Relaxed structures from a DFT study of these cases:
- a regular Si-Si bond with added H near the interface of SiO2 on Si0.75Ge0.25(001) strained to Si
- a regular Si-Si bond near the interface of SiO2 on Si0.75Ge0.25(001) strained to Si

They can include metastable forms and reference structures, such as a clean host or a free molecule. Learned potentials proposed many of the starting structures, and made any amorphous part.

A periodic cell (Ge20H7O69Si113, net moment 1 μB), relaxed in r2SCAN:
209
Lattice="10.8886 0 0 0 10.8886 0 0.5327 0.1803 30.2467" pbc="T T T"
O 2.824 8.218 0.142
O 8.336 2.73 0.238
Si 4.414 4.127 0.625
Si 1.666 7.122 0.582
Si 3.947 9.338 0.618
Si 1.291 1.301 0.698
Si 7.261 1.582 0.749
Si 9.155 9.118 0.739
Si 9.447 3.801 0.829
Si 7.461 7.397 0.75
Si 2.822 5.434 1.829
Si 5.591 8.226 1.932
Si 2.839 0.064 1.956
Si 5.695 2.787 2.042
Si 8.329 5.546 1.96
Si 0.108 8.222 1.957
Si 8.304 10.87 2.081
Si 0.057 2.632 2.165
Si 4.212 6.798 3.243
Si 4.226 1.427 3.314
Si 1.511 4.096 3.305
Si 1.482 9.578 3.328
Si 7.007 4.173 3.386
Si 9.71 6.829 3.366
Si 6.863 9.575 3.396
Si 9.622 1.303 3.503
Si 2.881 8.198 4.638
Si 2.887 2.787 4.696
Ge 0.152 5.437 4.749
Ge 5.542 5.472 4.728
Si 8.31 8.215 4.698
Ge 5.521 0.048 4.777
Si 8.322 2.781 4.767
Ge 0.136 10.849 4.82
Ge 1.528 1.423 6.132
Si 4.2 4.108 6.142
Ge 1.546 6.864 6.117
Ge 6.953 6.867 6.127
Si 4.165 9.526 6.125
Ge 6.941 1.438 6.164
Si 9.672 4.086 6.166
Si 9.625 9.512 6.173
Si 0.138 2.753 7.54
Si 5.558 2.789 7.535
Si 2.881 5.479 7.528
Si 8.312 5.461 7.504
Si 5.556 8.221 7.511
Si 11.019 8.193 7.514
Si 2.854 10.903 7.513
Si 8.309 10.918 7.532
Si 4.189 1.414 8.851
Si 9.651 1.404 8.907
Si 1.52 4.101 8.875
Si 6.958 4.117 8.886
Si 9.656 6.836 8.854
Si 4.219 6.861 8.899
Si 1.497 9.546 8.878
Si 6.931 9.564 8.874
Ge 11.009 5.452 10.232
Si 8.3 8.192 10.209
Ge 5.534 10.941 10.236
Si 2.89 2.774 10.254
Si 8.31 2.786 10.279
Ge 5.583 5.468 10.285
Si 2.876 8.235 10.269
Ge 11.01 10.891 10.283
Ge 1.529 6.816 11.646
Si 9.609 9.502 11.627
Ge 1.547 1.407 11.667
Ge 6.887 1.448 11.672
Si 4.223 4.099 11.688
Si 9.657 4.138 11.673
Ge 6.979 6.863 11.698
Si 4.205 9.602 11.675
Si 8.22 10.856 12.947
Si 11.05 2.801 12.989
Si 10.957 8.125 12.977
Si 5.58 8.269 13.022
Si 2.921 5.47 13.063
Si 8.333 5.473 13.11
Si 2.898 10.946 13.112
Si 5.544 2.81 13.15
Si 9.561 1.416 14.138
Si 1.457 9.462 14.254
Si 1.559 4.09 14.394
Si 4.256 6.929 14.39
Si 6.937 9.556 14.443
Si 6.954 4.17 14.513
Si 9.678 6.839 14.494
Si 4.212 1.445 14.568
Si 10.839 10.819 15.325
Si 8.352 2.671 15.694
Si 2.776 8.198 15.722
Ge 11.084 5.422 15.81
Si 8.372 8.286 15.839
Si 3.011 2.993 15.935
Ge 5.743 5.77 15.872
Ge 5.607 10.916 15.909
O 0.919 0.861 16.262
Si 10.054 3.629 16.966
Si 4.147 4.647 17.112
Si 1.742 6.626 17.143
Si 3.989 9.61 17.108
Si 7.327 1.147 17.16
Si 0.754 1.986 17.415
O 2.279 2.563 17.393
Si 9.413 9.647 17.407
H 10.856 10.008 17.354
Ge 7.008 7.167 17.503
O 2.955 5.65 17.687
O 8.444 10.947 17.7
H 3.09 10.552 17.836
H 9.598 3.979 18.32
O 6.75 1.998 18.429
O 4.947 3.979 18.366
O 0.939 7.316 18.393
Si 5.379 8.535 18.617
O 11.204 1.237 18.778
O 9.517 8.731 18.785
Si 6.25 3.379 19.108
O 7.485 4.43 19.164
O 9.626 6.184 19.328
Si 10.513 7.55 19.314
Si 8.003 5.955 19.411
O 5.949 9.831 19.474
O 4.772 7.497 19.749
Si 10.904 1.184 20.359
O 5.789 3.076 20.609
O 9.31 1.103 20.704
O 11.039 8.021 20.772
O 0.677 10.692 20.921
O 4.638 0.749 21.042
O 0.63 2.53 20.976
O 7.694 6.318 20.976
Si 5.631 10.369 20.976
O 3.217 2.913 21.278
Si 4.541 7.629 21.355
Si 4.684 2.305 21.491
O 1.555 4.919 21.65
Si 10.93 9.384 21.647
O 7.027 10.835 21.618
O 3.012 7.216 21.677
Si 1.747 3.301 21.84
O 4.9 9.157 21.775
Si 8.587 0.208 21.859
O 9.356 9.673 21.923
O 5.481 6.64 22.211
Si 6.983 6.093 22.417
Si 2.308 6.042 22.541
O 6.976 4.53 22.862
O 5.2 2.502 23.015
O 0.808 9.169 23.047
O 8.743 0.973 23.268
O 3.46 5.227 23.338
O 1.506 2.809 23.357
O 7.666 6.955 23.608
O 1.34 6.679 23.66
Si 6.197 3.485 23.836
H 1.962 3.243 24.085
Si 0.656 8.04 24.194
O 10 7.723 24.446
Si 8.103 1.21 24.724
O 7.208 2.559 24.687
O 5.335 4.36 24.893
Si 3.919 5.126 24.874
Si 8.569 7.21 24.927
O 7.207 10.799 25.14
O 4.053 6.588 25.535
O 2.747 4.226 25.551
O 1.318 8.56 25.556
O 9.336 1.446 25.743
O 8.717 5.806 25.738
O 7.963 8.362 25.903
O 5.447 8.842 25.938
H 2.793 10.569 26.018
Si 6.895 9.559 26.145
O 0.763 2.711 26.399
Si 4.549 7.673 26.635
Si 2.132 9.425 26.653
Si 10.161 2.248 26.871
Si 2.042 3.585 26.854
O 9.353 3.616 27.219
Si 8.974 5.197 27.216
O 3.257 8.412 27.276
O 3.128 2.631 27.571
O 5.302 4.169 27.645
O 6.939 10.193 27.643
O 5.409 6.848 27.744
O 1.649 4.802 27.831
O 1.109 9.979 27.782
O 10.195 6.044 27.897
O 5.387 1.465 27.955
O 10.353 1.203 28.102
O 7.614 5.382 28.064
Si 4.582 2.836 28.242
Si 6.029 5.465 28.322
Si 6.168 0.252 28.707
Si 0.586 5.563 28.777
Si 11.032 10.785 28.797
O 9.925 9.762 29.405
O 1.379 6.776 29.494
O 5.113 10.22 29.524
H 7.712 7.346 29.561
O 7.235 0.959 29.687
O 4.433 3.132 29.831
O 10.915 4.498 29.845
O 5.766 5.39 29.927
H 2.343 2.428 29.954
O 0.965 0.363 30.105

A periodic cell (Ge20H7O69Si113, charge +1), relaxed in r2SCAN:
209
Lattice="10.8886 0 0 0 10.8886 0 0.5327 0.1803 30.2467" pbc="T T T"
O 2.808 8.202 0.141
O 8.325 2.715 0.244
Si 4.403 4.109 0.641
Si 1.647 7.11 0.577
Si 3.929 9.325 0.612
Si 1.268 1.301 0.711
Si 7.444 7.381 0.742
Si 9.135 9.104 0.729
Si 7.249 1.573 0.76
Si 9.435 3.789 0.827
Si 2.802 5.417 1.824
Si 0.088 8.207 1.949
Si 5.573 8.207 1.923
Si 2.817 0.045 1.951
Si 8.31 5.531 1.954
Si 5.682 2.769 2.053
Si 8.289 10.85 2.079
Si 0.041 2.627 2.176
Si 4.195 6.776 3.234
Si 4.208 1.403 3.307
Si 1.497 4.084 3.306
Si 1.461 9.556 3.322
Si 6.995 4.155 3.386
Si 9.694 6.81 3.357
Si 6.846 9.555 3.386
Si 9.607 1.278 3.501
Si 2.861 8.17 4.626
Si 2.87 2.762 4.685
Ge 0.131 5.415 4.741
Ge 5.521 5.447 4.721
Si 8.292 8.192 4.686
Si 8.303 2.754 4.76
Ge 0.113 10.817 4.819
Ge 5.499 10.909 4.766
Ge 1.511 1.394 6.113
Si 4.182 4.076 6.134
Ge 1.528 6.834 6.106
Ge 6.938 6.842 6.109
Si 4.144 9.496 6.109
Ge 6.92 1.408 6.152
Si 9.655 4.057 6.151
Si 9.601 9.475 6.175
Si 11.009 2.716 7.518
Si 5.537 2.752 7.526
Si 2.857 5.442 7.515
Si 8.292 5.43 7.481
Si 10.998 8.146 7.511
Si 5.536 8.189 7.489
Si 2.828 10.868 7.49
Si 8.278 10.885 7.524
Si 4.161 1.369 8.831
Si 9.635 1.369 8.882
Si 1.498 4.056 8.857
Si 6.941 4.091 8.859
Si 4.204 6.826 8.871
Si 9.636 6.778 8.852
Si 1.475 9.51 8.858
Si 6.898 9.525 8.864
Si 2.86 2.724 10.232
Si 8.302 2.764 10.239
Ge 10.986 5.38 10.237
Si 8.276 8.147 10.185
Si 2.86 8.196 10.236
Ge 5.487 10.893 10.227
Ge 5.563 5.436 10.258
Ge 10.978 10.843 10.26
Ge 1.514 1.349 11.644
Ge 6.873 1.426 11.593
Si 4.2 4.056 11.639
Ge 1.516 6.776 11.601
Si 9.579 9.451 11.606
Si 9.638 4.061 11.695
Ge 6.964 6.823 11.676
Si 4.164 9.54 11.677
Si 10.948 8.069 12.942
Si 8.177 10.84 12.878
Si 11.022 2.69 13.02
Si 2.898 5.423 13.009
Si 5.569 8.223 13.011
Si 5.543 2.771 13.069
Si 8.321 5.444 13.095
Si 2.832 10.883 13.103
Si 9.527 1.273 14.19
Si 1.532 4.058 14.344
Si 4.234 6.865 14.338
Si 1.387 9.394 14.294
Si 6.949 4.107 14.448
Si 6.9 9.579 14.402
Si 4.222 1.391 14.452
Si 9.691 6.786 14.488
Si 10.529 10.448 15.434
Si 8.302 2.609 15.665
Si 2.741 8.09 15.682
Si 8.606 8.556 15.682
Si 2.961 2.848 15.791
Ge 11.059 5.331 15.829
Ge 5.742 5.701 15.79
Ge 5.544 10.899 15.899
O 11.096 0.232 16.799
Si 10.029 3.493 16.942
O 2.113 2.03 16.954
Si 4.151 4.489 17.048
Si 3.87 9.587 17.03
Si 1.776 6.495 17.131
Si 7.236 1.17 17.177
Si 0.587 1.697 17.408
Ge 6.89 7.191 17.487
O 2.973 5.484 17.607
H 2.932 10.513 17.716
O 8.34 10.957 17.735
Si 8.703 9.393 17.97
O 4.947 3.909 18.335
H 9.594 3.876 18.301
O 10.187 8.936 18.444
O 6.778 2.034 18.475
O 1.159 7.099 18.51
Si 5.218 8.593 18.601
O 0.497 1.453 18.984
Si 6.261 3.418 19.131
O 7.461 4.525 19.126
H 7.872 8.955 19.105
O 9.591 6.411 19.178
Si 10.712 7.602 19.248
Si 8.01 6.041 19.403
O 5.731 9.927 19.417
O 4.723 7.513 19.733
Si 10.939 1.236 20.501
O 5.784 3.145 20.629
O 9.322 1.088 20.699
O 11.083 8.062 20.745
O 7.777 6.346 20.983
Si 5.572 10.408 20.969
O 0.705 10.721 21.008
O 4.635 0.813 21.112
O 0.561 2.541 21.268
O 3.2 2.958 21.285
Si 4.532 7.637 21.357
Si 4.676 2.378 21.526
O 7.036 10.786 21.503
O 3.019 7.208 21.712
Si 10.947 9.392 21.675
Si 8.575 0.181 21.833
O 1.544 4.925 21.786
O 4.876 9.173 21.76
O 9.355 9.648 21.884
Si 1.773 3.314 21.986
O 5.526 6.657 22.151
Si 7.024 6.125 22.417
Si 2.341 6.053 22.628
O 7.017 4.565 22.863
O 5.199 2.587 23.041
O 0.791 9.151 23.08
O 8.693 0.932 23.246
O 3.525 5.254 23.388
O 1.694 2.797 23.504
O 7.679 7 23.607
O 1.406 6.707 23.759
Si 6.237 3.535 23.857
H 2.171 3.251 24.208
Si 0.667 8.05 24.258
O 10.019 7.691 24.489
Si 8.105 1.208 24.72
O 7.24 2.575 24.674
O 5.41 4.419 24.932
Si 3.972 5.144 24.931
Si 8.567 7.218 24.949
O 7.195 10.816 25.16
O 2.815 4.218 25.598
O 4.063 6.608 25.585
O 1.308 8.617 25.605
O 9.366 1.439 25.703
O 8.669 5.805 25.746
O 7.973 8.383 25.911
O 5.452 8.852 25.969
H 2.818 10.598 26.07
Si 6.899 9.572 26.166
O 0.768 2.724 26.402
Si 4.559 7.691 26.683
Si 2.148 9.457 26.703
Si 10.164 2.244 26.852
Si 2.049 3.582 26.876
O 9.335 3.601 27.194
Si 8.95 5.179 27.216
O 3.265 8.43 27.317
O 3.108 2.613 27.61
O 5.264 4.176 27.667
O 6.949 10.199 27.664
O 1.646 4.809 27.835
O 5.418 6.858 27.787
O 1.134 10.003 27.838
O 10.176 6.025 27.89
O 5.383 1.464 27.959
O 10.337 1.199 28.084
O 7.6 5.349 28.08
Si 4.569 2.827 28.261
Si 6.018 5.457 28.346
Si 6.157 0.25 28.716
Si 0.568 5.554 28.774
Si 11.008 10.796 28.812
O 9.902 9.757 29.398
O 1.349 6.773 29.496
O 5.096 10.212 29.521
H 7.697 7.326 29.554
O 7.214 0.952 29.707
O 10.903 4.483 29.843
O 4.432 3.107 29.853
H 2.33 2.415 29.962
O 5.761 5.373 29.952
O 0.893 0.387 30.144

A periodic cell (Ge20H7O69Si113, net moment 1 μB), relaxed in r2SCAN:
209
Lattice="10.8886 0 0 0 10.8886 0 0.5327 0.1803 30.2467" pbc="T T T"
O 2.804 8.211 0.134
O 8.321 2.723 0.24
Si 4.406 4.117 0.64
Si 1.644 7.118 0.575
Si 3.926 9.334 0.608
Si 1.271 1.313 0.706
Si 7.447 7.394 0.742
Si 9.139 9.116 0.732
Si 7.247 1.579 0.76
Si 9.429 3.8 0.824
Si 2.803 5.426 1.82
Si 2.819 0.056 1.947
Si 5.574 8.22 1.92
Si 8.311 5.542 1.954
Si 0.091 8.217 1.952
Si 5.684 2.779 2.054
Si 8.292 10.862 2.081
Si 0.04 2.639 2.169
Si 4.196 6.788 3.231
Si 4.209 1.412 3.308
Si 1.497 4.094 3.304
Si 1.467 9.569 3.321
Si 6.998 4.166 3.386
Si 9.696 6.82 3.359
Si 6.847 9.565 3.387
Si 9.611 1.294 3.5
Si 2.866 8.184 4.628
Si 2.872 2.774 4.685
Ge 0.136 5.428 4.744
Ge 5.525 5.462 4.718
Si 8.293 8.203 4.688
Ge 5.504 0.033 4.77
Si 8.309 2.769 4.762
Ge 0.122 10.836 4.815
Ge 1.517 1.409 6.121
Si 4.186 4.09 6.13
Ge 1.533 6.85 6.108
Ge 6.939 6.852 6.114
Si 4.15 9.508 6.114
Ge 6.927 1.423 6.154
Si 9.659 4.071 6.157
Si 9.611 9.495 6.165
Si 11.014 2.734 7.527
Si 5.542 2.77 7.523
Si 8.295 5.444 7.489
Si 2.866 5.457 7.513
Si 5.541 8.202 7.497
Si 11.002 8.17 7.506
Si 2.837 10.882 7.498
Si 8.294 10.901 7.52
Si 4.177 1.386 8.834
Si 9.639 6.809 8.845
Si 9.643 1.383 8.891
Si 1.506 4.08 8.86
Si 6.944 4.1 8.868
Si 4.205 6.837 8.88
Si 1.48 9.525 8.864
Si 6.919 9.54 8.856
Si 2.871 2.742 10.23
Ge 10.992 5.422 10.224
Si 2.857 8.206 10.245
Si 8.287 8.171 10.197
Ge 5.522 10.908 10.217
Si 8.302 2.769 10.252
Ge 5.572 5.452 10.267
Ge 10.988 10.86 10.272
Ge 1.531 1.372 11.646
Ge 6.894 1.415 11.628
Si 4.205 4.071 11.646
Ge 1.497 6.805 11.627
Si 9.59 9.472 11.629
Si 4.194 9.556 11.647
Si 9.642 4.104 11.668
Ge 6.969 6.845 11.686
Si 8.208 10.841 12.941
Si 11.026 2.745 12.979
Si 2.894 5.442 13.009
Si 10.944 8.111 12.994
Si 5.568 8.243 13.017
Si 5.551 2.778 13.075
Si 8.335 5.469 13.097
Si 2.887 10.896 13.071
Si 9.577 1.344 14.177
Si 1.534 4.066 14.337
Si 4.226 6.877 14.34
Si 1.451 9.451 14.274
Si 6.948 4.13 14.438
Si 6.91 9.553 14.442
Si 4.235 1.395 14.465
Si 9.661 6.825 14.529
Si 10.653 10.57 15.372
Si 8.312 2.645 15.652
Si 2.749 8.118 15.69
Si 2.944 2.838 15.796
Ge 11.059 5.348 15.806
Ge 5.672 5.649 15.783
Si 8.336 8.311 15.858
Ge 5.565 10.905 15.911
O 11.153 0.274 16.806
Si 10.03 3.527 16.942
O 2.115 2.072 17.005
Si 4.115 4.463 17.019
Si 1.768 6.502 17.12
Si 3.891 9.595 17.052
Si 7.276 1.187 17.162
Si 0.586 1.736 17.433
Ge 6.821 7.115 17.422
O 2.956 5.48 17.593
O 8.435 0.152 17.713
H 2.95 10.528 17.727
Si 8.792 9.45 17.846
O 4.938 3.906 18.307
H 9.594 3.93 18.295
O 6.771 2.029 18.461
O 1.127 7.073 18.503
O 10.238 8.996 18.461
Si 5.222 8.521 18.587
H 7.882 8.964 18.908
O 0.475 1.497 19.011
Si 6.248 3.414 19.107
O 7.464 4.496 19.147
O 9.528 6.462 19.144
Si 10.683 7.618 19.222
Si 7.945 6.054 19.347
O 5.76 9.845 19.43
O 4.652 7.492 19.742
Si 10.908 1.217 20.511
O 5.745 3.136 20.602
O 9.292 1.058 20.703
O 11.063 8.028 20.74
O 7.717 6.365 20.943
Si 5.561 10.365 20.956
O 0.679 10.695 20.993
O 4.633 0.785 21.072
O 0.521 2.492 21.336
O 3.167 2.907 21.288
Si 4.484 7.626 21.355
Si 4.658 2.346 21.496
O 7.008 10.751 21.539
O 2.974 7.192 21.731
Si 10.929 9.361 21.656
Si 8.555 0.144 21.833
O 1.52 4.883 21.805
O 4.83 9.161 21.768
O 9.34 9.615 21.889
Si 1.753 3.271 22.008
O 5.482 6.653 22.162
Si 6.99 6.125 22.378
Si 2.308 6.026 22.632
O 6.991 4.562 22.828
O 5.189 2.564 23.013
O 0.784 9.124 23.063
O 8.696 0.896 23.247
O 3.502 5.235 23.388
O 1.706 2.772 23.536
O 7.656 6.983 23.584
Si 6.223 3.522 23.817
O 1.373 6.672 23.772
H 2.201 3.237 24.218
Si 0.645 8.032 24.242
O 9.992 7.692 24.473
O 7.238 2.574 24.636
Si 8.1 1.206 24.706
O 5.402 4.396 24.91
Si 3.973 5.136 24.92
Si 8.54 7.212 24.921
O 7.182 10.827 25.168
O 2.82 4.223 25.611
O 4.079 6.602 25.57
O 1.28 8.602 25.595
O 9.357 1.452 25.695
O 8.654 5.806 25.734
O 7.946 8.377 25.889
O 5.433 8.866 25.975
H 2.805 10.577 26.044
Si 6.887 9.575 26.161
O 0.764 2.732 26.412
Si 4.549 7.689 26.674
Si 2.129 9.443 26.682
Si 10.156 2.251 26.846
Si 2.049 3.587 26.882
O 9.327 3.609 27.188
Si 8.946 5.188 27.203
O 3.242 8.413 27.3
O 3.109 2.615 27.615
O 5.267 4.181 27.661
O 6.949 10.195 27.664
O 1.649 4.814 27.842
O 5.409 6.863 27.783
O 1.123 10.006 27.818
O 10.178 6.032 27.871
O 5.389 1.469 27.952
O 10.326 1.201 28.076
O 7.599 5.362 28.074
Si 4.574 2.831 28.258
Si 6.016 5.465 28.341
Si 6.158 0.252 28.713
Si 0.562 5.564 28.769
Si 11.009 10.803 28.802
O 9.907 9.767 29.399
O 1.339 6.783 29.494
O 5.09 10.219 29.513
H 7.703 7.339 29.553
O 7.213 0.954 29.706
O 4.442 3.112 29.85
O 10.887 4.494 29.831
O 5.761 5.38 29.946
H 2.336 2.436 29.967
O 0.909 0.401 30.121

A periodic cell (Ge20H7O69Si113, charge -1), relaxed in r2SCAN:
209
Lattice="10.8886 0 0 0 10.8886 0 0.5327 0.1803 30.2467" pbc="T T T"
O 2.805 8.187 0.139
O 8.324 2.7 0.243
Si 1.647 7.093 0.589
Si 3.922 9.312 0.621
Si 1.264 1.28 0.712
Si 4.395 4.112 0.65
Si 7.444 7.367 0.743
Si 9.13 9.095 0.729
Si 7.24 1.565 0.765
Si 9.44 3.768 0.834
Si 2.799 5.408 1.842
Si 5.572 8.193 1.924
Si 2.811 0.028 1.959
Si 8.315 5.515 1.952
Si 0.083 8.193 1.952
Si 5.674 2.761 2.055
Si 8.28 10.837 2.082
Si 0.041 2.605 2.182
Si 4.197 6.765 3.243
Si 4.206 1.387 3.316
Si 1.497 4.063 3.317
Si 1.461 9.537 3.329
Si 6.999 4.138 3.386
Si 9.693 6.792 3.364
Si 6.844 9.535 3.395
Si 9.606 1.26 3.506
Si 2.862 8.155 4.637
Si 2.87 2.743 4.701
Ge 5.525 5.43 4.721
Si 8.286 8.167 4.698
Si 8.305 2.736 4.765
Ge 0.132 5.398 4.753
Ge 0.117 10.802 4.825
Ge 5.5 10.892 4.778
Ge 1.513 1.373 6.133
Si 4.191 4.06 6.14
Ge 1.534 6.818 6.118
Ge 6.931 6.812 6.127
Si 4.146 9.476 6.123
Ge 6.928 1.389 6.162
Si 9.655 4.035 6.163
Si 9.606 9.457 6.173
Si 5.547 2.737 7.533
Si 11.007 2.699 7.539
Si 2.869 5.426 7.524
Si 8.288 5.399 7.5
Si 10.998 8.134 7.516
Si 5.53 8.162 7.508
Si 2.835 10.846 7.511
Si 8.291 10.861 7.529
Si 4.185 1.348 8.839
Si 9.635 6.764 8.845
Si 9.638 1.34 8.906
Si 1.51 4.043 8.864
Si 6.948 4.053 8.895
Si 4.197 6.804 8.906
Si 1.471 9.492 8.876
Si 6.914 9.494 8.859
Si 2.879 2.704 10.229
Ge 10.986 5.377 10.222
Si 8.285 8.126 10.195
Ge 5.526 10.865 10.222
Si 8.299 2.705 10.287
Ge 5.576 5.415 10.285
Si 2.833 8.175 10.269
Ge 10.99 10.829 10.295
Ge 1.464 6.763 11.641
Si 9.581 9.429 11.631
Ge 1.547 1.346 11.662
Ge 6.889 1.34 11.671
Si 4.209 4.02 11.653
Si 9.665 4.043 11.677
Ge 6.986 6.806 11.699
Si 4.179 9.538 11.657
Si 11.056 2.705 13.02
Si 2.878 5.399 12.987
Si 10.892 8.059 13.015
Si 5.539 8.198 12.992
Si 8.213 10.757 12.989
Si 5.538 2.714 13.097
Si 8.336 5.377 13.089
Si 2.884 10.88 13.111
Si 9.621 1.261 14.194
Si 4.268 6.761 14.294
Si 1.43 9.399 14.257
Si 1.58 4.044 14.382
Si 6.914 4.083 14.43
Si 9.61 6.752 14.546
Si 6.867 9.465 14.463
Si 4.203 1.404 14.551
Si 10.935 10.748 15.519
Si 8.374 2.636 15.615
Si 2.823 8.088 15.593
Ge 5.978 5.879 15.702
Ge 11.131 5.395 15.819
Si 3.103 3.023 15.923
Si 8.183 8.123 15.904
Ge 5.612 10.918 15.917
O 1.089 0.879 16.275
Si 10.072 3.591 16.922
Si 4.408 4.68 16.945
Si 3.934 9.566 16.975
Si 9.484 9.715 17.005
Si 7.392 1.165 17.142
Si 1.912 6.543 17.102
Si 0.844 2.019 17.399
O 2.34 2.665 17.389
O 3.183 5.623 17.56
H 2.958 10.472 17.642
O 8.495 10.92 17.609
Ge 7.246 7.72 18.107
O 5.176 4.014 18.238
O 10.27 8.95 18.246
H 9.603 3.951 18.273
O 6.97 2.062 18.45
O 1.263 7.13 18.48
Si 5.186 8.656 18.666
O 0.398 1.262 18.766
H 7.947 8.792 19.017
Si 6.421 3.453 19.083
Si 10.778 7.681 19.126
O 7.618 4.556 19.234
O 9.737 6.421 19.238
Si 8.15 6.078 19.524
O 5.558 10.063 19.458
O 4.563 7.653 19.814
Si 10.962 1.314 20.339
O 5.865 3.113 20.561
O 11.13 8.235 20.612
O 9.367 1.252 20.694
O 0.685 2.7 20.881
Si 5.562 10.499 21.005
O 0.735 10.872 21.009
O 7.982 6.319 21.139
O 4.585 0.867 21.238
O 3.282 3.117 21.202
Si 4.569 7.733 21.426
O 7.051 10.944 21.428
Si 4.718 2.458 21.479
Si 10.96 9.507 21.587
O 1.596 5.065 21.665
Si 8.591 0.305 21.768
Si 1.8 3.441 21.771
O 9.372 9.774 21.814
O 3.066 7.372 21.895
O 5.02 9.232 21.877
O 5.582 6.667 22.096
Si 7.072 6.158 22.46
Si 2.334 6.136 22.624
O 5.188 2.697 23.013
O 7.055 4.609 22.952
O 0.767 9.193 23.008
O 8.667 1 23.227
O 1.562 2.876 23.267
O 3.481 5.286 23.392
O 1.318 6.721 23.732
O 7.622 7.059 23.694
Si 6.222 3.577 23.881
H 2.043 3.258 24.008
Si 0.641 8.112 24.195
O 9.991 7.804 24.501
Si 8.069 1.22 24.7
O 7.177 2.572 24.712
Si 3.927 5.149 24.926
O 5.376 4.448 24.957
Si 8.568 7.271 24.984
O 7.183 10.804 25.134
O 1.338 8.683 25.521
O 2.772 4.194 25.56
O 3.999 6.604 25.608
O 9.32 1.445 25.704
O 8.727 5.846 25.758
O 7.971 8.4 25.989
O 5.439 8.841 25.96
H 2.82 10.653 26.093
Si 6.877 9.583 26.165
O 0.74 2.697 26.371
Si 4.526 7.697 26.679
Si 2.134 9.492 26.669
Si 10.133 2.244 26.843
Si 2.012 3.574 26.842
O 9.334 3.618 27.191
Si 8.943 5.196 27.224
O 3.24 8.462 27.3
O 3.069 2.624 27.605
O 5.221 4.186 27.668
O 6.906 10.232 27.652
O 1.591 4.808 27.785
O 5.378 6.866 27.792
O 1.086 10.006 27.79
O 5.338 1.476 27.972
O 7.561 5.351 28.041
O 10.14 6.034 27.956
O 10.309 1.204 28.081
Si 4.526 2.84 28.267
Si 5.986 5.463 28.34
Si 6.124 0.265 28.723
Si 0.557 5.537 28.786
Si 10.988 10.795 28.797
O 9.89 9.755 29.394
O 1.365 6.74 29.499
O 5.077 10.212 29.526
H 7.697 7.315 29.553
O 7.193 0.964 29.701
O 10.921 4.444 29.845
O 4.397 3.124 29.855
O 5.753 5.37 29.947
H 2.327 2.399 29.969
O 0.901 0.376 30.113
